Computed values

GGA-PBE predicts that rhombohedral lithium iron(III) oxide [R-3m, no. 166] has a magnetic moment per atom of 0.25 μB/atom.

revPBE gives orthorhombic intermetallic Fe3CoPt3Ni5 [Pmmm, no. 47] a magnetic moment per atom of 1.26 μB/atom.